Calculated properties

formula & symmetry & system & functional & result \\
\hline
(010)-oriented Cd$_{2}$HgSTe$_{2}$ surface & Imm2 & 4.5 Å thick film & WC & CBM depth below vacuum 3.82 eV \\
SnPtSe$_{4}$ & P2/m & As replacing Se (next to 1 Pt and 2 Sn), sublattice concentration 1/16 & rev-vdW-DF2 & electronic DOS in a window of about ±0.4 eV centered on the Fermi energy 0.239 states/eV per atom \\